DFT results

Formula  Space group  Functional  Remark  ΔH_f [eV per atom]
Zr4S2Se3Te3  P3m1  optB88-vdW  doubtful: it includes the strain energy of another functional's geometry  -1.2
Cd2SrAs2  P-3m1  PBE  -  -0.6
Hf2SrCaO6  Pmm2  PBE  doubtful  -3.3
CdK6Te4  P6_3mc  r2SCAN+D3(BJ)  doubtful: it includes the strain energy of another functional's geometry  -1.2
In4Te2SeS  P3m1  PBE+D3  doubtful: it includes the strain energy of another functional's geometry  -0.4
Ga2Se2Te  R-3m  LDA  -  -0.4
GeSiO4  Cmmm  MACE-MPA-0 (machine-learned potential)  -  -2.3
Cd2Mg3O5  Immm  r2SCAN  doubtful: it includes the strain energy of another functional's geometry  -2.2
ScMg2PO2  I4/mmm  PBEsol  -  -2.2
GaCe3  Pm-3m  r2SCAN  doubtful: it includes the strain energy of another functional's geometry  -0.3
NiCoFe3  R3m  MACE-MPA-0 (machine-learned potential)  -  0.1
VSeO4  P2_1/c  PBE+U  -  -1.8